Calculated properties

| Formula | System | Method | Remark | Migration barrier of the Si self-interstitial (along [11-1]) [eV] |
|---|---|---|---|---|
| Si self-diffusion along the Σ3 (112)[1-10] symmetric tilt grain boundary in diamond-cubic Si | in the 0 charge state | DFT (PBEsol) | not checked against measurements; a filled level lies in the conduction band, so the defect's own charge may not be the cell's | 1.11 |